First-principles data

Task: estimate the ωB97M-V/SMD//B3LYP-D4 result for the aqueous cleavage of the Si-O bond of Si(OH)2-O in the ring Si(OH)2O(SiH2O)2 (a cluster model of strained SiO2) by water (helped by H3PO4) (associative attack at 1 molar etchant, with 3 more water molecules included explicitly) (remark: this method missed its lab check).
Answer: largest free energy barrier at 25 °C measured from the reactants or any preceding minimum 83.0 kJ mol⁻¹, log₁₀(k$_{TST}$/s⁻¹) per bond (25 °C, [etchant] = 1 M) -1.8 and Eyring log(k$_{2}$/M⁻¹ s⁻¹) per bond at 25 °C and infinite dilution -1.8

Q: What does r²SCAN+rVV10 give for a tetragonal P4mm KNbO$_{3}$(001) ferroelectric capacitor with Rh(001) electrodes under short-circuit boundary conditions (17 cation planes thick, ending in NbO2, fcc Rh strained to fit the film, abrupt single-domain model, planes counted from the interface that the polarization points away from) (remark: not checked against measurements)?
A: The out-of-plane polar cation–anion displacement δ$_{z}$ in cation plane 7 is 0.12 angstrom, the out-of-plane polar cation–anion displacement δ$_{z}$ in cation plane 8 is 0.07 angstrom, the out-of-plane polar cation–anion displacement δ$_{z}$ in cation plane 9 is 0.12 angstrom, the out-of-plane polar cation–anion displacement δ$_{z}$ in cation plane 10 is 0.07 angstrom, the out-of-plane polar cation–anion displacement δ$_{z}$ in cation plane 11 is 0.12 angstrom and the out-of-plane polar cation–anion displacement δ$_{z}$ in cation plane 12 is 0.07 angstrom.